formula; space group; method; result
TmNiGe; Pnma; r²SCAN; "plasma energy in r2SCAN 3.75 eV; resistivity at 300 K of a square wire 8 nm wide in r2SCAN 35.7 μΩ cm; phonon-limited resistivity at 77 K by Ziman's formula in r2SCAN 6.05 μΩ cm; Drude lifetime of the electrons at 300 K 10.1 fs; rise of the phonon-limited resistivity with temperature at 300 K in r2SCAN 0.354 % per K; ratio of the highest to the lowest resistivity by direction in r2SCAN 1.88"
orthorhombic Ti4SiN2; Cmcm, #63; r²SCAN; "plasma energy in r2SCAN 3.04 eV; resistivity at 300 K of a square wire 8 nm wide in r2SCAN 37.1 μΩ cm; phonon-limited resistivity at 77 K by Ziman's formula in r2SCAN 3.74 μΩ cm; Drude lifetime of the electrons at 300 K in r2SCAN 11.2 fs; rise of the phonon-limited resistivity with temperature at 300 K in r2SCAN 0.433 % per K; ratio of the highest to the lowest resistivity by direction in r2SCAN 3.40"
orthorhombic ordered Cu2Se2.5S0.5; Pmmn, #59; r²SCAN; "plasma energy in r2SCAN 3.08 eV; resistivity at 300 K of a square wire 8 nm wide in r2SCAN 79.8 μΩ cm; phonon-limited resistivity at 77 K by Ziman's formula in r2SCAN 17.39 μΩ cm; Drude lifetime of the electrons at 300 K in r2SCAN 6.0 fs; rise of the phonon-limited resistivity with temperature at 300 K in r2SCAN 0.348 % per K; ratio of the highest to the lowest resistivity by direction in r2SCAN 1.54"
orthorhombic Y2Rh3Sn5; Cmc21, #36; r²SCAN; "plasma energy in r2SCAN 3.21 eV; resistivity at 300 K of a square wire 8 nm wide in r2SCAN 24.1 μΩ cm; phonon-limited resistivity at 77 K by Ziman's formula in r2SCAN 7.88 μΩ cm; Drude lifetime of the electrons at 300 K in r2SCAN 11.4 fs; rise of the phonon-limited resistivity with temperature at 300 K in r2SCAN 0.350 % per K; ratio of the highest to the lowest resistivity by direction 9.91"
monoclinic Y6BeSe5; C2/m, #12; r²SCAN; "plasma energy in r2SCAN 3.45 eV; resistivity at 300 K of a square wire 8 nm wide in r2SCAN 57.7 μΩ cm; phonon-limited resistivity at 77 K by Ziman's formula 4.89 μΩ cm; Drude lifetime of the electrons at 300 K in r2SCAN 13.4 fs; rise of the phonon-limited resistivity with temperature at 300 K in r2SCAN 0.371 % per K; ratio of the highest to the lowest resistivity by direction in r2SCAN 1.10"
BaCdIn; C2/m; r²SCAN; "plasma energy in r2SCAN 3.15 eV; resistivity at 300 K of a square wire 8 nm wide in r2SCAN 79.2 μΩ cm; phonon-limited resistivity at 77 K by Ziman's formula in r2SCAN 15.04 μΩ cm; Drude lifetime of the electrons at 300 K 7.35 fs; rise of the phonon-limited resistivity with temperature at 300 K in r2SCAN 0.340 % per K; ratio of the highest to the lowest resistivity by direction in r2SCAN 1.89"
monoclinic Hf6C5; C2/m, #12; r²SCAN; "plasma energy in r2SCAN 3.83 eV; resistivity at 300 K of a square wire 8 nm wide in r2SCAN 29.9 μΩ cm; phonon-limited resistivity at 77 K by Ziman's formula in r2SCAN 1.59 μΩ cm; Drude lifetime of the electrons at 300 K in r2SCAN 19.4 fs; rise of the phonon-limited resistivity with temperature at 300 K in r2SCAN 0.482 % per K; ratio of the highest to the lowest resistivity by direction in r2SCAN 1.45"
orthorhombic HoCoGe3; Cmmm, #65; r²SCAN; "plasma energy in r2SCAN 3.78 eV; resistivity at 300 K of a square wire 8 nm wide in r2SCAN 57.2 μΩ cm; phonon-limited resistivity at 77 K by Ziman's formula 8.89 μΩ cm; Drude lifetime of the electrons at 300 K in r2SCAN 6.8 fs; rise of the phonon-limited resistivity with temperature at 300 K in r2SCAN 0.356 % per K; ratio of the highest to the lowest resistivity by direction in r2SCAN 1.72"
monoclinic Y2Pd2Al; C2/c, #15; r²SCAN; "plasma energy in r2SCAN 3.07 eV; resistivity at 300 K of a square wire 8 nm wide in r2SCAN 51.9 μΩ cm; phonon-limited resistivity at 77 K by Ziman's formula in r2SCAN 9.43 μΩ cm; Drude lifetime of the electrons at 300 K in r2SCAN 10.0 fs; rise of the phonon-limited resistivity with temperature at 300 K 0.354 % per K; ratio of the highest to the lowest resistivity by direction in r2SCAN 2.23"
CaPtAl; Pnma; r²SCAN; "plasma energy in r2SCAN 4.16 eV; resistivity at 300 K of a square wire 8 nm wide in r2SCAN 23.1 μΩ cm; phonon-limited resistivity at 77 K by Ziman's formula in r2SCAN 3.81 μΩ cm; Drude lifetime of the electrons at 300 K in r2SCAN 12.6 fs; rise of the phonon-limited resistivity with temperature at 300 K 0.363 % per K; ratio of the highest to the lowest resistivity by direction in r2SCAN 2.99"
rhombohedral Pb4As3; R-3m, #166; the bands' velocities (r2SCAN, with PBEsol's spin-orbit correction); plasma energy in r2SCAN 3.73 eV
V2Ru2Ge; R-3m; r²SCAN; "plasma energy in r2SCAN 4.09 eV; resistivity at 300 K of a square wire 8 nm wide in r2SCAN 26.7 μΩ cm; phonon-limited resistivity at 77 K by Ziman's formula in r2SCAN 1.79 μΩ cm; Drude lifetime of the electrons at 300 K in r2SCAN 16.5 fs; rise of the phonon-limited resistivity with temperature at 300 K 0.390 % per K; ratio of the highest to the lowest resistivity by direction in r2SCAN 1.24"